Simulation summary

1. CeCr2B6 [Immm, orthorhombic]: r2SCAN shear modulus 216 GPa, Young's modulus 503 GPa